Computed values

Compound & Space group & System & Method & Remark & Result \\
\hline
tetragonal AlCuSc₂ & No. 123 & neutral vacant Sc site (Va_{Sc}), 32-atom simulation cell & DFT-r2SCAN & - & density of states within about 0.4 eV of the Fermi level 0.635 states/eV per atom \\
monoclinic Y₂Se₃ & No. 15 & - & DFT-PBEsol & - & lowest optical phonon at the zone centre (negative if imaginary) 54.44 cm⁻¹ \\
monoclinic LiAs & No. 14 & neutral H at an interstitial site (Hᵢ), 32-atom supercell, Li-rich conditions & SG4 & - & defect formation energy 1.05 eV \\
MoVS4 & Cm & sheet, 2 layers & r2SCAN+D3(BJ) & - & work function 6.17 eV \\
hexagonal Mo₃ZrHf₂N₆ (101̄0) & No. 189 & 8.8 Å thick & DFT-HSE06 & doubtful: it includes the strain energy of another functional's geometry & surface energy 2.36 J/m2 \\
MAX-phase GaTi₂N & - & Hf-for-Ti substitution (Hf_{Ti}), substituted fraction x = 1/16 & PET-OMat-S (machine-learned potential) & - & substitution energy 0.28 eV \\
orthorhombic CuAgLa₂ (010) & No. 31 & 7.5 Å thick & DFT-PBEsol & - & work function 2.50 eV \\
trigonal AlGaAs₂ (112̄0) & No. 164 & 5.6 Å thick & r2SCAN+rVV10+SOC & doubtful: the cell's symmetry or starting geometry may have kept it from a lower structure & work function 5.39 eV \\
monoclinic In₄TeS₃ & No. 6 & neutral vacant S site (Va_{S}) (site 2 of 3), 32-atom supercell, referenced to the pure elements & DFT-HSE06 & doubtful: it includes the strain energy of another functional's geometry & defect formation energy 2.51 eV \\
tetragonal CrTi₂Zr₂N₅ (110) & No. 107 & 8.7 Å thick & DFT-r2SCAN & not the ground state & density of states within about 0.2 eV of the Fermi level 0.310 states/eV per atom; spin polarisation near the Fermi level -17.31 %; largest spin moment on one atom 3.021 μB \\
tetragonal Al₄Ni₃Ti (100) & No. 139 & 5.8 Å thick & MEAM (force field) & - & surface energy 1.54 J/m2 \\
triclinic Ga₉Ag₃Sr & No. 2 & neutral vacant Ga site (Va_{Ga}) (5-fold site), 26-atom supercell, referenced to the pure elements & DFT-PBEsol & doubtful: a label or description may not fit the structure that was computed & defect formation energy 0.46 eV \\
tetragonal Pt₂NbMg & No. 123 & - & r2SCAN+SOC & doubtful: it includes the strain energy of another functional's geometry & energy of formation -0.79 eV/atom \\
trigonal GaIn₂P₂As (112̄0) & No. 164 & 9.5 Å thick & DFT-HSE06 & - & density of states within about 0.2 eV of the Fermi level 0.228 states/eV per atom \\
trigonal Ni₂CoV₂Si₄ & No. 156 & neutral vacant Ni site (Va_{Ni}) (next to 7 Si and 1 V), 36-atom simulation cell & DFT-PBEsol & - & density of states within about 0.4 eV of the Fermi level 0.754 states/eV per atom; spin polarisation near the Fermi level 13.02 %; net spin moment of the cell 6.365 μB; largest spin moment on one atom 0.854 μB \\
monoclinic Pd₂Pt₈Rh (100) & No. 12 & 13.6 Å thick & r2SCAN+SOC & - & density of states within about 0.2 eV of the Fermi level 1.570 states/eV per atom \\